Computed values

AM05 run on Mn₃Pb [Pm3̄m] (remark: not the ground state) finished: calculated Eg = 0.00 eV
HSE06 run on α-gallium nitride, (101̄0) plane strained biaxially by +1% finished: frequency of the lowest Γ-point optical mode (negative values denote imaginary frequencies) = 145.7 cm-1
OFR2 run on CoNiCu [I4mm] finished: total magnetic moment per atom = 0.75 Bohr magnetons per atom
HSE06 run on RuCu₂Al₃ [P4/mmm] finished: enthalpy of formation = -0.53 eV per atom
PET-OMAD-S (machine-learned potential) run on Ba₄MgSe₅ [R3̄m] finished: mean atomic volume = 31.9 Å^3/atom
CHGNet 0.3.0 (machine-learned potential) run on Mn₂CoGe [F4̄3m], -0.75% strain applied along the [001] axis finished: mean atomic volume = 11.8 Å^3/atom
r2SCAN run on LaScGa₄ [P6/mmm] finished: enthalpy of formation = -0.68 eV per atom
HSE06+BSE run on monoclinic Y2O3 [C2/m], +2.25% uniaxial strain along [100], other dimensions held finished: binding energy Eb of the lowest-energy direct exciton = 0.605 eV, refractive index at 589 nm including excitonic effects = 2.073 [experiment: unstrained Y2O3 (B-type, C2/m): refractive index 1.97 (at 589 nm, only one index listed)]
optB88-vdW run on SnSiC₃ [R3̄m], using the GeSiC₃ cell parameters finished: calculated Eg = 0.00 eV
PBEsol run on PdIrGe [P6₃mc] finished: mean atomic volume = 14.9 Å^3/atom
r2SCAN run on Cd3Hg2Se5 [I-4m2], -2% uniaxial strain along [100] finished: frequency of the lowest Γ-point optical mode (negative values denote imaginary frequencies) = 15.20 cm-1
r2SCAN run on Ba₄MgSn [P4/mmm] finished: density = 3.898 g/cc, average nearest-neighbor distance = 3.673 Å, a-axis lattice constant = 4.360 Å, c = 15.51 Å, average distance from the Sn site to its 8 nearest neighbors = 3.606 Å
PET-MAD-S 1.6 (machine-learned potential) run on W4Cu3 [P6/mmm] finished: B0 = 226 GPa
LDA run on InAl₂B₂As₅ [R3m] finished: mean atomic volume = 19.6 Å^3/atom
r²SCAN+D3(BJ)-ATM run on MoCu₂Al [P6₃/mmc] finished: total magnetic moment per atom = 0.30 Bohr magnetons per atom
LDA run on NiC₂N₂S₂ [P1̄] finished: total magnetic moment per atom = 0.00 Bohr magnetons per atom